monoclinic ordered SnS<sub>1.5</sub>Se<sub>0.5</sub> in Cm by r2SCAN+D3(BJ) → orientationally averaged effective hole mass (harmonic average) 0.832 m0
WO3 in P4/nmm, +4.5% shear strain between [001] and [110] by GGA-PBE (remark: doubtful) → orientationally averaged effective hole mass (harmonic average) 1.676 m0
Tl2BrCl in P4/mmm by r2SCAN+rVV10 (remark: doubtful) → orientationally averaged effective hole mass (harmonic average) 0.354 m0
rhombohedral ordered NaTa<sub>0.5</sub>Nb<sub>0.5</sub>Se<sub>3</sub> in R3 by GGA-PBE → orientationally averaged effective hole mass (harmonic average) 0.695 m0